First-principles data

1. α-cristobalite SiO2(101) with 4.9 single silanols per nm², band of the bend of OH bonded to Si (mixed with the motion of the slab's own bonds; Si-O stretch of OH bonded to Si; the higher in wavenumber of 2 such; 3 modes per cell) at the reacting site before the step O-H* + HfCl4 → O-HfCl3* + HCl, 1.6 nm² cell: DFT-PBEsol (remark: not checked against measurements) IR intensity per cell with the field normal to the surface 27 km/mol
2. H-terminated Si(001)-(2×1), band of the wag of SiH2 bonded to two Si (one mode per cell) at the reacting site before the step H* + H* → H2(g) (with one atom from each of two neighbouring top atoms that aren't dimerised (SiH-H and GeH-H); each site atom also has an outer H), 2.4 nm² cell: r2SCAN+rVV10 (remark: not checked against measurements; this method's intensities are noisy on Si and Ge, and weak ones by twofold or more) IR intensity per cell with the field normal to the surface 0.2 km/mol
3. hydroxylated α-Al2O3(0001), with 15.3 bridging OH per nm², band of the O-H stretch of OH bonded to two Al (the higher in wavenumber of 2 such; 3 modes per cell) at the reacting site before the step O-H* + HfI4 → O-HfI3* + HI, 1.4 nm² cell: rev-vdW-DF2 (remark: not checked against measurements) IR intensity per cell with the field normal to the surface 30 km/mol
4. β-Si3N4(0001) with NH2 and NH coverages of 6.0 and 6.0 nm⁻², band of the skeletal bend at CH bonded to two C and Hf (the lower in wavenumber of 2 such; 2 modes per cell) at the reacting site after the step N-H* + HfCp(NMe2)3 → N-Hf(C5H5)(NMe2)2* + HNMe2, 1.5 nm² cell: rev-vdW-DF2 (remark: not checked against measurements; the product may have lower forms) IR intensity per cell with the field normal to the surface 4.1 km/mol
5. bare AlN(10-10), band of the antisymmetric C-H stretch of CH3 bonded to N (4 modes per cell) at the reacting site after the step SiMe3(NMe2) → SiMe3* + NMe2*, 0.9 nm² cell: r2SCAN+rVV10 (remark: not checked against measurements; the product may have lower forms) IR intensity per cell with the field normal to the surface 94 km/mol
6. hydroxyl-covered monoclinic HfO2(001) with 7.6 bridged OH groups per nm², band of the antisymmetric Hf-O stretch of O bonded to three Hf (mixed with the bend of OH bonded to three Hf; skeletal bend at Hf bonded to three Cl and three O; the 2nd highest in wavenumber of 3 such; one mode per cell) at the reacting site after the step O-H* + HfCl4 → O-HfCl3* + HCl, 1.1 nm² cell: DFT-PBEsol (remark: not checked against measurements; the product may have lower forms; less sure, as it couples to atoms that were held; rough, from few k-points) total in-plane IR intensity per cell (both components added) 140 km/mol